r2SCAN+rVV10 run on PbSn3O4 (Cm, #8) finished: orientationally averaged effective hole mass (harmonic average) = 0.887 m_0
PBE0 run on cubic GeTe finished: calculated smallest valence-to-conduction band gap at the same k-point = 1.143 eV
DFT (PBEsol) run on GaAl11 (Amm2), +3.38% shear strain between [010] and [001] finished: near-Fermi-level density of states (DOS, window half-width ≈ 0.4 eV) = 0.386 states/eV per atom, strain-induced change in total energy = 1.377 meV/atom, shearing stress (τ) = 0.978 GPa
WC run on hexagonal CrSi2 finished: ΔEf = -0.4 eV per atom [experimental value: formation enthalpy = -80 kJ/mol (298 K)]